{"formula": "gas-phase abstraction Co(EtCp)2 + H → Co(cyclo[C(CH2CH2)CHCHCHCH])(EtCp) + H2", "xc": "r²SCAN-D4//ωB97X-D3(BJ)", "remark": "the same calculation in ωB97M-V missed its lab check on activation energies", "enthalpy of activation at 298 K (triplet pathway, from separated reactants) [kJ/mol]": 10.1}